formula  symmetry  method  remark  direct absorption edge (α = 1 μm⁻¹) [eV]  calculated excess of the optical onset over the energy gap [eV]  direct absorption edge (α = 10 μm⁻¹) [eV]  linear absorption coefficient (direct transitions, 589 nm) [per μm]  ideal solar conversion efficiency of a 0.5 micron thick PV cell without phonon-assisted absorption [%]
Na2Sn(OH)6  R-3, #148  r²SCAN+rVV10 shifted to the HSE06 gap  -  5.62  0.17  6.41  0.00  0.0
Sb3O2F5  P2/c, #13  r²SCAN+rVV10 shifted to the HSE06 gap  -  5.21  0.31  5.58  0.00  0.0
SrCa2TeO6  P21/c  r²SCAN shifted to the HSE06 gap  -  5.78  0.65  6.09  0.00  0.0
Na6H5Cl  C2/m, #12  r²SCAN shifted to the HSE06 gap  -  5.31  0.18  5.52  0.00  0.0
Rb2CdSnCl6  R-3  r²SCAN+rVV10 shifted to the HSE06 gap  -  3.61  0.65  3.61  0.00  0.7
Sr3Ta2O8  C2/c, #15  r²SCAN shifted to the HSE06 gap  -  5.81  0.20  6.16  0.00  0.0
Ba4Sm2Cu2O9  P-4n2, #118  r²SCAN shifted to the HSE06 gap  4f levels left out  3.64  0.00  3.65  0.00  0.8
Rb2UI2Br4  C2/m, #12  r²SCAN+U shifted to the HSE06 gap  -  3.03  0.14  4.78  0.00  2.8